## gas-phase dissociation InMe(acac) → InMe + acac, acac: acetylacetonato
ωB97M-V//ωB97X-D3(BJ) results
remark: not checked against measurements
bond dissociation energy at 0 K: 2.38 eV

## alpha-Al2O3 (space group R-3c), C on Al's site next to interstitial O, charge -3, C1 symmetry, local vibrational mode: the highest of 3, shared by the defect's O and C
HSE06 at r2SCAN's lattice results
remark: its lab check passed, but had no case like this
harmonic wavenumber: 1697 cm-1

## gas-phase dissociative ionization e⁻ + SrMe → Sr⁺ + CH3 + 2 e⁻
CCSD(T)//ωB97X-D3(BJ) results
remark: not checked against measurements
thermochemical threshold energy at 0 K: 7.01 eV

## gas-phase oxidative addition Pt(acac)2 + HCl → PtH(acac)2Cl, acac: acetylacetonate
ωB97M-V//ωB97X-D3(BJ) results
remark: this method missed its lab check on transition metals' reaction enthalpies; a species has a lower, rearranged form
reaction enthalpy at 298 K: 23.2 kJ/mol
Gibbs energy of reaction at 100 °C and 1 bar: 73.6 kJ/mol
Gibbs energy of reaction at 200 °C and 1 bar: 87.6 kJ/mol
Gibbs energy of reaction at 300 °C and 1 bar: 101.6 kJ/mol
Gibbs energy of reaction at 400 °C and 1 bar: 115.6 kJ/mol

## gas-phase reaction MoOBr → MoBr + O
RPBE//PBE0-D3(BJ) results
remark: not checked against measurements
reaction enthalpy at 298 K: 627.8 kJ/mol

## rock-salt MgO with 1 Be for Mg in 16 formula units, (001) film clamped to the lattice of TiN, space group Cm, pseudocubic axes a ≤ b
GGA-PBEsol results
remark: the same calculation in PBEsol on the r2SCAN+rVV10 structure missed its lab check
optical permittivity along a: 3.20
optical permittivity along b: 3.20
optical permittivity along c: 3.20

## H⁺ fragment ion production via e⁻ + AlH3(PH3) → AlH2(PH3) + H⁺ + 2e⁻ in the gas phase
ωB97M-V//ωB97X-D3(BJ) results
remark: not checked against measurements
thermochemical threshold energy at 0 K: 17.12 eV

## β-Si3N4 (space group P63/m), interstitial Al
r2SCAN with HSE06 band edges results
remark: a lower state may be missing; a charge may not be stable; a further charge may be stable; the carriers may be the host's own
lowest stable charge: -5 e